First-principles data

formula & space group & case & theory & remark & result \\
\hline
AlN (wurtzite), B content 16.7% of cation sites & - & (0001) monodomain film, in-plane biaxial strain 0%, a single quasi-random Al₄₀B₈N₄₈ configuration & LDA & not checked against measurements & piezoelectric constant e33 1.45 C/m²; piezoelectric constant e31 -0.58 C/m²; piezoelectric constant e15 -0.24 C/m²; piezoelectric constant e31,f of a clamped film -1.03 C/m² \\
B19′ ZrCu martensite & - & crystal structure from r²SCAN, cell edges a, b, c in order of increasing length & PBEsol + Boltzmann transport with a constant mean free path & the same calculation in r2SCAN missed its lab check; the lattice has imaginary phonons at 295 K in one or more functionals; the mean Hall coefficient's sign depends on the scattering that is assumed & apparent carrier density from the size of the mean Hall coefficient at 295 K 30.6 ×10²² cm⁻³; Hall mobility at 295 K per nm of mean free path 0.135 cm²/(V s) \\
thermal ALD of Ru on Ru(0001) from Ru(cymene)(chd), then H2O & - & doses: 10 Pa for 2 s then 100 Pa for 10 s, with 5 s purges, chd: 1,3-cyclohexadiene, cymene: p-cymene & a mean-field microkinetic model on optB88-vdW//rev-vdW-DF2 (worse than guessing on published processes) & this model missed its lab check; the model has no sink for the precursor's carbon, so any that stays limits growth; no growth of Ru, with solid C favoured; that may be false, as this functional puts deposition too far uphill & net Ru growth per cycle (100 °C) 0.00 atoms/nm²; net Ru growth per cycle (200 °C) 0.00 atoms/nm² \\
reaction of HF₂⁻ with the SiGe oxide model cluster Ge(OH)₃-OSi(OH)₃ in water that breaks the Ge–O bond & - & 3 added explicit waters, c(etchant) = 1 mol/L, along the associative path & ωB97M-V/SMD//B3LYP-D4 & this method missed its lab check; the change with temperature is unreliable & Gibbs energy barrier at 80 °C (largest rise from the reactants or any minimum reached first, even off the path) 31.4 kJ/mol; log10 of the Eyring rate per bond in s⁻¹ (80 °C, 1 mol/L of etchant) 8.2 \\
amorphous Si₃N₄ with surface densities of 4.3 NH₂ and 4.3 NH per nm² & - & reaction Ru(chd)(CO)3 → RuC9H8O3(NH2)* (in which the surface's Si-N bond parts, with what it took from the surface in brackets; Ru(chd)(CO)3 = tricarbonyl(1,3-cyclohexadiene)ruthenium) at a full inhibitor layer of acetylacetone (enol) (bound by Hacac + NH2* → C5H7O2* + NH3; 3.4 per nm²), 1.16 nm² surface unit cell, gas-phase pressure of 10 Pa & transition-state theory on rev-vdW-DF2//r2SCAN+rVV10 & not checked against measurements; from a constrained structure, not a true saddle; its edge-sharing tetrahedra may be unusually reactive; one patch of a glass that a learned potential made; the slab has a lower form; with estimated vibrations & log10 of the rate constant of the reaction from the adsorbed state in s⁻¹ (250 °C) -32.1 \\
a-HfO₂/a-InGa₃Zn₂O₈ interface with a nearby oxygen vacancy & - & distance to interface 1 = 0.7 Å, in a-InGa₃Zn₂O₈, nearest neighbors 1 × Ga, 1 × Hf, 1 × Zn & r2SCAN & one site in one model; a nearby site is lower; a lower state of another sort isn't counted; includes a wider rearrangement of the stack; not converged with the cell's size; a lower structure may be missing; the same calculation in HSE06 missed its lab check & effective correlation energy U (charge +1) -1.32 eV \\
dissociative (e,2e) reaction of gas-phase ZrF₃Cl leading to neutral ZrF₃ and the Cl⁺ ion & - & - & ωB97M-V//ωB97X-D3(BJ) & not checked against measurements & thermochemical threshold energy at 0 K 18.07 eV \\
CoCp2 adsorbed on bare anatase TiO2(101) & - & non-dissociative adsorption, θ = 0.86 nm⁻² & HSE06-D3//r2SCAN+rVV10 & not checked against measurements; the program warned about an electronic state; the gap nearly closes, so it's sensitive to the cell and method & adsorption energy (negative if bound) -0.83 eV \\
hexagonal La₂O₃ & - & O vacancy defect, at the O site with 4 La neighbors (average distance 2.39 Å), spin moment 0 μB in the +2 charge state and 1 μB in the +1 charge state, with the +1 charge state in a metastable structure & HSE06 & the host also self-traps holes; such barriers missed their lab check, and real ones can be far lower & classical capture barrier from the configuration-coordinate curves (hole capture at charge +1) 2.27 eV; Marcus capture barrier (hole capture at charge +1) 1.65 eV \\
gaseous HfCp(NMe2) & - & name: (cyclopentadienyl)(dimethylamido)hafnium & ωB97M-V//ωB97X-D3(BJ) & not checked against measurements; spin-contaminated & vertical ionization energy 6.13 eV; adiabatic ionization energy (the cation is rearranged) 5.54 eV; vertical electron affinity 0.21 eV; adiabatic electron affinity 0.27 eV; anion vertical detachment energy 0.29 eV \\
cyclo[CCH2CH2CHCHCH2CH2CH] adsorbed on Ir(111) precovered with 5.0 O per nm² & - & A = 1.61 nm² & r2SCAN+rVV10//rev-vdW-DF2 & the same calculation in rev-vdW-DF2 missed its lab check on clean surfaces & formation energy (against CH4(g) and H2(g)) 6.98 eV \\
2H-WS₂ & P6₃/mmc, hexagonal & P substituting for W & r2SCAN+rVV10 & - & unpaired electrons (charge 0) 1; unpaired electrons (charge -1) 0.0; local moment on the P atom (charge 0, in its PAW sphere) 0.01 μB \\
α-cristobalite SiO2(101) with 4.9 Si-CH3 per nm² & - & W atom (in F5W; bonded to 5 F, and to C of the surface) of reacted WF6 (split into CH3F5W (with CH3 from the slab, with no bond to the surface) and F (on Si)), coverage 0.61 per nm² & r2SCAN on r2SCAN+rVV10 geometries & other products may be lower; less sure, as electrons probably drifted into a level that the hole pulls down & Bader charge of W (with the core hole, counting its charge) 2.92 e; adsorbate's gain of Bader electrons with the core hole (which overstates the charge transfer) 0.44 \\
gas-phase reaction SiCl3(NEtMe) → SiHCl3 + MeN=CHMe & - & - & PBE0-D3(BJ) & not checked against measurements & reaction enthalpy at 298 K 154.8 kJ/mol; reaction entropy at 298 K and 1 bar 164 J/(mol K) \\
a-In–Ga–Zn–O with cation ratio In:Ga:Zn = 4:2:3 & - & O atom (bonded to 2 In and 2 Zn; 2.88 Å from the defect) at an O vacancy (charge 0; the missing O was bonded to 3 In and 1 Zn; nearest metals In at 1.9 Å, In at 2.2 Å, Zn at 2.3 Å, In at 2.3 Å and Zn at 3.2 Å) & r2SCAN & not checked against measurements; a learned potential made the glass; it may ionize in a larger cell; with the core hole its sign may differ & initial-state O 1s binding-energy shift (relative to its element's mean in the defect-free film) 0.42 eV; initial-state O 1s binding-energy shift (relative to the same atom without the defect) 0.07 eV \\
oxygen vacancy (V_O) in amorphous indium gallium zinc oxide with In:Ga:Zn = 1:4:1 & - & 174-atom supercell, sample 6 & HSE06 (relaxed in HSE06) + transition-state theory with r2SCAN prefactors & a learned potential made the glass; not checked against measurements; the highest saddle's energy is only estimated & activation energy of the defect's diffusivity (charge +2, 100 to 400 °C) 1.66 eV; log10 of the diffusivity's Arrhenius prefactor in cm²/s (charge +2, 100 to 400 °C) -1.4 \\
isolated Ta adatom on graphene & - & unreacted with the surface & PBEsol & the same calculation in r2SCAN+rVV10 missed its lab check & binding energy against the free atom (positive if bound) 2.20 eV \\
polar o-Hf₀.₅Zr₀.₅O₂ co-doped on the cation sublattice with Y (6.25%) and Ta (6.25%) & - & (001) growth plane, -2% biaxial strain, disorder represented by a single quasi-random Hf₁₄Zr₁₄Y₂Ta₂O₆₄ supercell & r2SCAN & not checked against measurements & lattice constant a 5.167 Å; lattice constant b 4.960 Å; lattice constant c 5.156 Å \\
gas-phase abstraction from RhCl₃ by SiH₃ to form RhCl₂ and SiH₃Cl & - & - & ωB97M-V//ωB97X-D3(BJ) & this method missed its lab check on activation energies; a ground state's spin is unsure & activation enthalpy at 298 K (from separated reactants, doublet path) -246.0 kJ/mol \\
aqueous complex formation ([Hg(H₂O)₆]^2+ + C₃H₃N₂^- = [Hg(C₃H₄N₂)(OH)(H₂O)₂]^+ + 3 H₂O) & - & ligand, in any protonation state: imidazole & PBE0-D3(BJ)/SMD//B3LYP-D4 with 12 explicit outer waters & the same calculation in ωB97M-V/SMD missed its lab check; the method's mean absolute error on like measurements is 2.2 log units & log10 of the binding constant at 25 °C 21.9 \\
deposition of solid Mo from gaseous Mo(PF₃)₆ and N₂O by Mo(PF₃)₆ + 6 N₂O → Mo + 6 POF₃ + 6 N₂, with all other species gaseous & - & - & rev-vdW-DF2 & this method missed its lab check, putting depositions too far uphill & electronic reaction energy -15.22 eV; reaction free energy with each gas at 1 bar (200 °C) -19.10 eV; reaction free energy with each gas at 1 bar (300 °C) -19.83 eV; reaction free energy with each gas at 1 bar (400 °C) -20.55 eV \\
cubic In₂O₃ & - & Mo substituting for In, 24d Wyckoff site with 6 oxygen neighbors, average site–O distance 2.19 Å & G₀W₀@r2SCAN + r2SCAN relaxation energies & a lower state may be missing; less sure for a partly filled d or f shell; the host's gap may be too narrow; not converged with the cell's size; not checked against measurements & transition level above valence band (+3/+2) 1.71 eV \\
gaseous Mg(NEtMe)(OH) & - & name: (ethylmethylamido)(hydroxo)magnesium & r2SCAN-D4//ωB97X-D3(BJ) & not checked against measurements & vertical ionization energy 7.25 eV; adiabatic ionization energy 7.02 eV; adiabatic electron affinity 0.48 eV; anion vertical detachment energy 1.08 eV \\
Si & Fd-3m, cubic & ordered As-for-Si substitution (1 per 32 Si sites), I-43m Si₃₁As cell, zero net charge, (111)[11-2] shear deformation with all other strains free to relax & r2SCAN & - & shortest Si-Si distance (among the unstrained crystal's neighbours, at the highest stress) 2.33 Å; longest Si-Si distance (among the unstrained crystal's neighbours, at the highest stress) 2.43 Å; shortest Si-As distance (among the unstrained crystal's neighbours, at the highest stress) 2.4 Å; longest Si-As distance (among the unstrained crystal's neighbours, at the highest stress) 2.51 Å \\